DFT results

[MACE-MPA-0 (machine-learned potential)] scheelite SrWO4, at p = 2.5 GPa: average volume per atom = 14.9 Å³ per atom
[DFT (PBEsol)] L12 PtNi3 in Pm-3m, #221: lowest optical phonon frequency at Γ (imaginary shown as negative) = 159.3 cm-1
[DFT (PBEsol)] Ca3ZrHf2O9 in P4/mmm, #123: E_form = -3.23 eV/atom
[MACE-MPA-0 (machine-learned potential)] MgRuO3 in Pnma: average volume per atom = 10.3 Å³ per atom
[PBE+D3(BJ)] GaP in R-3m, #166: energy relative to zinc blende = 127.9 meV/atom
[PBE+D3(BJ)] SnPtTe4 in P2/m, #10, uniaxial ε_[010] = +2%, ε⊥ = 0: density of states within about 0.2 eV of the Fermi energy = 0.373 states/eV per atom, E_strain = 3.982 meV/atom, applied uniaxial stress (σ > 0 for tension) = 2.324 GPa
[mBJ] Pb2HfSnO6 in P4/mmm, #123, at p = 5 GPa: harmonic mean of the directional hole effective masses = 0.616 m0
[SCAN] NiFe in R-3m: density of states within about 0.2 eV of the Fermi energy = 0.812 states/eV per atom, average vF = 3.959 10⁵ m/s, near-EF spin polarization = -67.73 %, largest atomic spin magnetic moment = 2.796 μB [observed: Fe0.5Ni0.5 (alloy, Fm-3m): ordered moment 2.54 μB (single crystal, for Fe, 300 K, disordered, neutron scattering)]
[DFT-LDA] NiAs-type CrSb in P63/mmc, #194, +2% strain applied along the [11-20] axis: total magnetic moment per atom = 1.40 Bohr magnetons per atom
[DFT (PBEsol)] Zn5S2Te3 in R3m, #160, -1.5% strain applied along the [1-100] axis: unit-cell parameter a = 4.058 Å, c-axis lattice parameter = 50.32 Å, theoretical density = 5.317 g/cc, average distance from each atom to its closest neighbor = 2.434 Å, min. Zn–1NN distance = 2.310 Å, distance from zinc to the furthest atom in its first coordination sphere = 2.625 Å
[DFT (PBE)] SnSiO4 in C2221, #20: E_form = -2.03 eV/atom
[DFT-LDA] Tl2Zn3N2Te in P6/mmm, #191: E_form = 0.09 eV/atom